Simulation summary

At the HSE06 on r2SCAN geometries level, a Zn atom (bonded to 4 O; 3.40 Å from the defect) (the lower in coupling of 2 such) at interstitial H (charge -1; as a hydroxyl; nearest metals Zn at 2.4 Å, Zn at 2.4 Å, Ga at 2.7 Å, In at 3.0 Å and Zn at 3.4 Å) in a-InGaZnO4 at a low density of 5.24 g/cm³ (remark: such values missed their lab check; a learned potential made the glass; metals trap two of the electrons, and in HSE06 such forms are almost never as stable as charge +1; includes a lasting rearrangement of the glass) shows a ⁶⁷Zn C_Q of -35.4 MHz.